DFT results

crystal, symmetry, method, n(Sc 3d) per atom summed over filled states, centre of gravity of the occupied Sc 3d states with respect to the Fermi energy [eV], n(Mo 4d) per atom summed over filled states, centre of gravity of the occupied Mo 4d states with respect to the Fermi energy [eV], n(B 2p) per atom summed over filled states, centre of gravity of the occupied B 2p states with respect to the Fermi energy [eV]
Mo3ScB4, No. 38, r²SCAN, 2.0, -2.74, 5.1, -3.36, 2.5, -4.69